Computed values

HfN (100)/phosphorene monolayer junction
functional: r2SCAN+rVV10
unrelaxed work of separation W_sep: 1.75 J/m²
interfacial separation d_int: 2.84 angstrom
contact work function: 2.28 eV
ΔE_vac on adding the sheet: 1.99 eV

monoclinic TaSb2 (20-1)/cubic TiN (100), lattice match 2
functional: r2SCAN+rVV10
interfacial work of separation: 1.24 J/m²
shortest nearest-neighbor distance across the interface: 2.85 angstrom
Φ(film) − Φ(substrate): 2.05 eV

hexagonal Mg (10-10)/orthorhombic PtGe2 (101), lattice match 2
functional: r2SCAN+rVV10
interfacial work of separation: 2.17 J/m²
shortest nearest-neighbor distance across the interface: 2.55 angstrom
Φ(film) − Φ(substrate): -1.03 eV

tetragonal NaMgAs (001)/tetragonal HfGeO4 (001)
functional: r2SCAN+rVV10
interfacial work of separation: 0.380 J/m²
shortest nearest-neighbor distance across the interface: 2.37 angstrom
interfacial dipole energy: -0.565 eV

cubic PbTe (100)/cubic RbCl (100)
functional: r2SCAN+rVV10
interfacial work of separation: 0.351 J/m²
shortest nearest-neighbor distance across the interface: 3.43 angstrom
interfacial dipole energy: 0.934 eV

cubic TiTc (110)/orthorhombic Gd3NbO7 (100)
functional: r2SCAN+rVV10
remark: this method failed a lab check: work of separation
interfacial work of separation: 1.65 J/m²

tetragonal InGaSb2 (100) [zincblende (110)] covered by tetragonal Pt2Si (112)
functional: r2SCAN+rVV10 with HSE06 band edges
remark: this method failed a lab check: a barrier's change between two metals on one substrate
electron barrier height: -0.177 eV
hole barrier height: 0.289 eV

Fm-3m Pd(111) on P-3m1 Ba5Ta4O15(0001), fit 2
functional: r2SCAN+rVV10
remark: this method failed a lab check: work of separation
interfacial work of separation: 0.749 J/m²

Im-3m W(111) on R3m InSe(0001), fit 2
functional: r2SCAN+rVV10
remark: this method failed a lab check: work of separation
interfacial work of separation: 1.60 J/m²

Ga3FeMn4 (P-31m)
functional: DFT (r2SCAN)
remark: the magnetic order is undecided
net spin moment: 1.98 μB/atom

cubic Ta (110)/triclinic Ca2V2O7 (001)
functional: r2SCAN+rVV10
remark: this method failed a lab check: work of separation
interfacial work of separation: 2.33 J/m²

TiO2 (112) [I41/amd]/tetragonal Si3Ge (112) [diamond structure (110)], lattice match 3
functional: r2SCAN+rVV10
interfacial work of separation: 1.42 J/m²
shortest nearest-neighbor distance across the interface: 1.66 angstrom
interfacial dipole energy: 0.686 eV

P42/mnm TaO2(100) on R-3c GaF3(0001)
functional: r2SCAN+rVV10
shortest nearest-neighbor distance across the interface: 1.94 angstrom
interfacial dipole energy: -1.87 eV

tetragonal IrO2 (100)/tetragonal BaTe3 (100)
functional: r2SCAN+rVV10
shortest nearest-neighbor distance across the interface: 2.10 angstrom
interfacial dipole energy: 0.917 eV

MoSTe/WSSe vdW heterojunction
functional: r2SCAN+rVV10 with HSE06 band edges
remark: this method failed a lab check: barrier for holes
VBO (bottom layer − the top layer): -0.444 eV

tetragonal TiAl (101)/tetragonal CdAs2 (110)
functional: r2SCAN+rVV10
shortest nearest-neighbor distance across the interface: 2.44 angstrom
interfacial dipole energy: 0.788 eV

orthorhombic BiGaO3 (001) with a cubic BaF2 (111) overlayer
functional: r2SCAN+rVV10 with HSE06 band edges
VBO (film − the substrate): -2.65 eV
CBO (film − the substrate): 3.25 eV

cubic GeTe (100)/cubic Hg3S2Cl2 (100)
functional: r2SCAN+rVV10
interfacial work of separation: 0.783 J/m²
shortest nearest-neighbor distance across the interface: 2.28 angstrom
interfacial dipole energy: -1.17 eV

MoSeTe/Mo0.5W0.5Se2 vdW heterojunction
functional: HSE06 with r2SCAN's spin-orbit shift
theoretical bandgap of the bottom layer: 1.76 eV
theoretical bandgap of the top layer: 1.59 eV

cubic Al (111)/trigonal BaMg2Sb2 (0001)
functional: r2SCAN+rVV10
shortest nearest-neighbor distance across the interface: 2.77 angstrom
interfacial dipole energy: 0.700 eV

orthorhombic YScO3 (100) covered by tetragonal Nb3B2 (110)
functional: r2SCAN+rVV10 with HSE06 band edges
remark: this method failed a lab check: a barrier's change between two metals on one substrate
electron barrier height: 1.93 eV
hole barrier height: 4.38 eV

Fm-3m Au(111) on Pnma Pd3B(001)
functional: r2SCAN+rVV10
interfacial work of separation: 2.54 J/m²
shortest nearest-neighbor distance across the interface: 2.22 angstrom
Φ(film) − Φ(substrate): 0.297 eV

Sr0.5Pb0.5HfO3/BaSn0.5Ge0.5O3 heterojunction, (001) orientation, at the in-plane lattice constant of PbHf0.25Sn0.75O3
functional: a dielectric-dependent hybrid+SOC
VBO (first layer − the second layer): 0.888 eV
theoretical bandgap of the first layer: 4.23 eV
theoretical bandgap of the second layer: 1.74 eV

P63/mmc V2AlC(10-10) on P-3m1 Ta2C(10-10)
functional: r2SCAN+rVV10
interfacial work of separation: 3.69 J/m²
shortest nearest-neighbor distance across the interface: 1.54 angstrom
Φ(film) − Φ(substrate): -1.11 eV

In0.1875Ga0.8125As0.5P0.5/GaAs0.8125P0.1875 heterojunction, (001) orientation, at the in-plane lattice constant of GaAs
functional: HSE06+SOC
CBO (second layer − the first layer): 0.00260 eV
VBO (first layer − the second layer): -0.137 eV
theoretical bandgap of the first layer: 1.59 eV
theoretical bandgap of the second layer: 1.46 eV

Ta3Nb (P4/mmm)
functional: r2SCAN+rVV10
shear modulus: 60 GPa
Young's modulus (Y): 163 GPa

Pna21 CdP2(110) on P63/mmc MoSe2(0001)
functional: r2SCAN+rVV10
interfacial work of separation: 0.373 J/m²
shortest nearest-neighbor distance across the interface: 2.91 angstrom
interfacial dipole energy: 0.115 eV

orthorhombic V2B3 (010)/cubic TaN (100)
functional: r2SCAN+rVV10
interfacial work of separation: 6.00 J/m²
shortest nearest-neighbor distance across the interface: 2.03 angstrom
Φ(film) − Φ(substrate): 0.774 eV

cubic Xe (100)/rhombohedral BaTiO3 (11-20)
functional: r2SCAN+rVV10
interfacial work of separation: 0.170 J/m²
shortest nearest-neighbor distance across the interface: 3.32 angstrom
interfacial dipole energy: -0.236 eV

tetragonal FeNi (101)/cubic Mg2Ge (111)
functional: r2SCAN+rVV10
shortest nearest-neighbor distance across the interface: 2.50 angstrom
interfacial dipole energy: 2.07 eV

cubic HfN (100)/TiO2 (100) [P42/mnm]
functional: r2SCAN+rVV10
shortest nearest-neighbor distance across the interface: 2.05 angstrom
interfacial dipole energy: -3.31 eV

cubic Si (111) with a tetragonal SnO2 (110) overlayer, lattice match 4
functional: r2SCAN+rVV10 with HSE06 band edges
VBO (film − the substrate): -2.66 eV
CBO (film − the substrate): -0.920 eV